{"compound": "MgIn₂N₂", "space_group": "R3̄m, #166", "system": "hydrogen interstitial", "method": "r2SCAN", "remark": "may include the filling of a band", "binding energy of one added H atom [eV]": -0.87}